DFT results

Compound & Symmetry & System & Functional & Remark & Result \\
\hline
t-phase (P42/nmc) HfO$_{2}$ with an uncompensated O-vacancy concentration of 3.12% of O sites & - & lattice-matched to the (001) plane of the polar phase at -2% biaxial strain, in its own lowest-energy orientation, Hf$_{32}$O$_{62}$ supercell & r2SCAN+rVV10 & this method missed its lab check & energy referenced to the polar Pca21 film 66.4 meV per formula unit \\
monoclinic HfO2 & P21/c & N on O's site next to Sc on Hf's site, charge +1, spin 1/2, on the O site with 3 Hf at a mean 2.08 Å, about C1 symmetry, nucleus: N with 1 O at 1.39 Å, 1 Sc at 2.13 Å and 1 Hf at 2.22 Å, part of the defect and with the most spin & hybrid DFT (HSE06) & - & ¹⁴N A-tensor eigenvalue of smallest magnitude -6.11 MHz; ¹⁴N A-tensor eigenvalue of intermediate magnitude -8.62 MHz; largest-magnitude principal value of the ¹⁴N hyperfine tensor 114 MHz; core-polarization contribution to the ¹⁴N isotropic hyperfine coupling constant -40.4 MHz \\
gas-phase ligand exchange between WBr5 and AlI3 to form WBr4I and AlBrI2 & - & - & ωB97M-V//ωB97X-D3(BJ) & not checked against measurements; strong spin-orbit coupling is left out & ΔH of reaction at 298 K -7.6 kJ/mol; ΔG$_{r}$ at 1 bar and 100 °C -11.4 kJ/mol; ΔG$_{r}$ at 1 bar and 200 °C -12.3 kJ/mol; ΔG$_{r}$ at 1 bar and 300 °C -13.1 kJ/mol; ΔG$_{r}$ at 1 bar and 400 °C -13.9 kJ/mol \\
amorphous In-Ga-Zn-O (In:Ga:Zn = 1:4:1) & - & Ga atom (bonded to 4 O; 2.67 Å from the defect) at interstitial H (charge -1; as a hydroxyl; nearest metals Ga at 2.5 Å, Zn at 2.5 Å, Ga at 2.5 Å, Ga at 2.5 Å and Ga at 2.7 Å) & LAK on r2SCAN geometries & such values missed their lab check; a learned potential made the glass; metals trap two of the electrons, and in HSE06 such forms are almost never as stable as charge +1; includes a lasting rearrangement of the glass & ⁷¹Ga quadrupole coupling C_Q (eQV_zz/h) 16.1 MHz \\
monoclinic ZrO2 & P21/c & Cl on O's site next to Nb on Zr's site, in its lowest form at each charge & DD-r2SCAN & not checked against measurements & (+/0) charge transition level above the VBM 4.28 eV; pressure coefficient of the (+1/0) charge transition level with respect to the valence band edge 17 meV/GPa; ∂(E$_{CBM}$ − ε(+1/0))/∂P -15 meV/GPa \\
substitutional Mg on the Ta site in amorphous Ta$_{40}$W$_{35}$Si$_{25}$ & - & site average & RPBE on r2SCAN geometries & not checked against measurements; a learned potential made the glass; only 2 sites gave a value & E$_{sub}$ (vs. bulk Mg and bulk Ta) 1.11 eV \\
the aqueous cleavage of the Si-O bond of Si-OH at a bridgehead of the cage Si(OSiH2O)3SiH (a cluster model of SiO2) by H3PO4 & - & 3 further explicit waters, etchant at 1 mol/L, associative path & r2SCAN-D4/SMD//B3LYP-D4 & this method missed its lab check; the change with temperature is unreliable & lg(k/s⁻¹) per bond from Eyring theory at 80 °C and c(etchant) = 1 mol/L 1.8; lg(k/s⁻¹) per bond from Eyring theory at 160 °C and c(etchant) = 1 mol/L 1.7 \\
RuSi & No. 221 & I interstitial (I$_\text{i}$), I kicks out one Si and occupies its site, I2 partial pressure of 1 bar, neglecting compound formation & PBEsol on rescaled r2SCAN geometries & not checked against measurements; the small cell strains the interstitial, raising its energy & log10 of the iodine solubility (atoms per host atom) at 100 °C -159.9; log10 of the iodine solubility (atoms per host atom) at 400 °C -90.4; log10 of the iodine solubility (atoms per host atom) at 800 °C -58.1 \\